Simulation summary

Formula; Space group; Case; Method; Remark; Result
Hf5TiN6; P2/m; neutral Ti-on-Hf antisite (site 3 of 3), 24-atom cell; rev-vdW-DF2; -; density of states within about 0.4 eV of the Fermi energy 0.349 states/eV per atom
monoclinic CsSiTe₃; Cc, monoclinic; V(Si)⁰ center (site 1 of 2), supercell size: 40 atoms; r²SCAN; -; "mean radial displacement of the defect's first coordination shell (positive outward) -0.337 Å; largest host-atom relaxation distance 1.098 Å"
cubic Sc₂RuIr(110) surface; Fm3̄m, cubic; 4.5 Å thick film; PBEsol; -; density of states within about 0.2 eV of the Fermi energy 1.187 states/eV per atom
rhombohedral VNi₂Si₃; R3m, rhombohedral; Ge(Si) center (site 2 of 3), 1/12 substitution; LDA; -; density of states within about 0.4 eV of the Fermi energy 0.524 states/eV per atom
monoclinic Fe₃Al₄; C2/m, monoclinic; Sn(Al) center (10-fold site), dopant: Sn, 4.17%; PBEsol; -; "lattice parameter along the a axis 10.00 Å; b-axis length 7.468 Å; c-axis length 7.708 Å; average bond length at the dopant site (10 nearest neighbors) 2.749 Å; relative change in volume per atom 1.109 %"
monoclinic HfZrTi₂S₄Se₄; C2/m, monoclinic; -; BEEF-vdW; -; density of states within about 0.4 eV of the Fermi energy 0.367 states/eV per atom
tetragonal SnGeSi₄; I4̄m2, tetragonal; V(Si)⁰ center (next to 2 Ge and 2 Si), supercell size: 30 atoms; r²SCAN; -; "mean radial displacement of the defect's first coordination shell (positive outward) -0.222 Å; largest host-atom relaxation distance 0.325 Å"
orthorhombic Mn₅Co₆Si; Immm, orthorhombic; -; PBEsol; -; heat of formation -0.14 eV atom⁻¹
IrGe; Pnma; (100) surface, 5.6 Å film; r²SCAN; doubtful; density of states within about 0.2 eV of the Fermi energy 0.631 states/eV per atom
tetragonal BaMnPF(100) surface; P4/nmm, tetragonal; 7.9 Å thick film; mBEEF; -; electron work function 3.00 eV
B8C4SeS3; C2; -; RPA@r2SCAN; -; heat of formation -0.25 eV atom⁻¹
hexagonal Y₈CoIn₃; P6₃mc, hexagonal; V(Y)⁰ center (site 2 of 4), pure-element reservoirs, 24-atom supercell; PET-OMat-S (machine-learned potential); -; E_form 1.95 eV
orthorhombic Nb₆Mo₅Pt; Immm, orthorhombic; -; HSE06; -; density of states within about 0.4 eV of the Fermi energy 0.437 states/eV per atom
monoclinic TaSn₃SSe₇; Pm, monoclinic; 2D form, 2 monolayers; rev-vdW-DF2; -; density of states within about 0.2 eV of the Fermi energy 0.158 states/eV per atom
cubic HfIrCoIn(110) surface; F4̄3m, cubic; 6.7 Å thick film; PBEsol+SOC; -; electron work function 4.46 eV
ScRhNi4; F-43m; neutral Rh vacancy, 24-atom cell; PBEsol+DMFT; -; "maximum long-time d-shell magnetic moment in the paramagnetic phase 0.209 Bohr magnetons; largest unscreened (instantaneous) d-shell local moment 1.201 Bohr magnetons"
monoclinic Cu₂ZnSiS₃Te; Cm, monoclinic; -; PBEsol; doubtful; hole effective mass mh* harmonically averaged over directions 0.674 m0
orthorhombic WNi₂; Immm, orthorhombic; -; PBEsol; -; heat of formation -0.11 eV atom⁻¹
tetragonal CsMnF₄; P4/n, tetragonal; V(F)⁰ center (3-fold site), supercell size: 24 atoms; PBEsol; -; "net μ_spin per cell 17 Bohr magnetons; maximum local spin moment 3.856 Bohr magnetons"
trigonal In₂GaSb₃; P3m1, trigonal; Hg(Ga) center (site 1 of 2), 1/8 substitution; r²SCAN; -; calculated HOMO-LUMO energy gap ΔEHL 0.000 eV
monoclinic Ca₄Au₅Si₃; Cm, monoclinic; Cᵢ⁰ center, supercell size: 36 atoms; r2SCAN+SOC; -; density of states within about 0.4 eV of the Fermi energy 0.331 states/eV per atom
monoclinic InGa₃AlP₅(010) surface; Cm, monoclinic; 7.8 Å thick film; LDA; -; electron affinity χ 4.32 eV
tetragonal Ca₄Ir(001) surface; I4₁/amd, tetragonal; 8.1 Å thick film; HSE06; -; electron work function 2.74 eV
hexagonal La₂Zn₆Ge₃(101̄0) surface; P6̄2m, hexagonal; 13.2 Å thick film; LDA; doubtful: it includes the strain energy of another functional's geometry; surface energy 1.19 J/m²